{"compound": "Ag2Bi2O2SSe", "space_group": "P4mm", "method": "rev-vdW-DF2", "electron effective mass [electron masses]": 0.18}
{"compound": "Cd6S5Te", "space_group": "Cm", "method": "PBEsol", "remark": "doubtful: the gap is so narrow that the bands may be inverted", "electron effective mass [electron masses]": 0.08}
{"compound": "Rb2PoCl6", "space_group": "Fm-3m", "method": "r2SCAN", "electron effective mass [electron masses]": 0.62}
{"compound": "CaGa4P4S", "space_group": "R3m", "method": "HSE06", "electron effective mass [electron masses]": 0.18}
{"compound": "SrV2O6", "space_group": "C2/m", "method": "AM05", "remark": "doubtful", "electron effective mass [electron masses]": 2.15}
{"compound": "ordered InCl0.4Br0.6", "space_group": "C2/m", "method": "PBEsol", "remark": "doubtful", "electron effective mass [electron masses]": 0.23}
{"compound": "Bi2CsRbSr2", "space_group": "P4mm", "method": "LAK", "electron effective mass [electron masses]": 0.17}
{"compound": "AgAl3As2Se2", "space_group": "P-4m2", "method": "r2SCAN", "electron effective mass [electron masses]": 0.16}
{"compound": "BiRbSr", "space_group": "P4/nmm", "method": "HLE17", "electron effective mass [electron masses]": 0.22}
{"compound": "CdTe6Zn5", "space_group": "P31m", "method": "AM05", "electron effective mass [electron masses]": 0.09}
{"compound": "GaGeNaSe4", "space_group": "I-4", "method": "PBEsol", "electron effective mass [electron masses]": 0.30}
{"compound": "Br2ILa", "space_group": "R-3m", "method": "r²SCAN+D3(BJ)", "remark": "doubtful", "electron effective mass [electron masses]": 8.82}
{"compound": "AsI6Li2Tl", "space_group": "R-3", "method": "HSE06", "electron effective mass [electron masses]": 0.52}
{"compound": "Al2CNOY", "space_group": "R-3m", "method": "HISS", "electron effective mass [electron masses]": 0.40}
{"compound": "NaH2I", "space_group": "P21/m", "method": "r²SCAN+D3(BJ)", "electron effective mass [electron masses]": 0.54}
{"compound": "BaNa2S2", "space_group": "I4/mmm", "method": "LDA+SOC", "remark": "doubtful", "electron effective mass [electron masses]": 0.59}